Calculated properties

Ag1 Cl6 Cs2 Pb1 [I4/mmm], neutral missing Pb atom, 40-atom simulation cell by r²SCAN+SOC => DOS within ~0.4 eV of EF 0.173 states/eV per atom